Within PBE-D4, Zn-[Ga]FER (0 Ge) is found to have a CO binding strength of 63.7 kJ/mol, a CO<sub>2</sub> binding strength of 59.3 kJ/mol, a mass density of 2.04 g/cc and a PLD of 3.3 Å.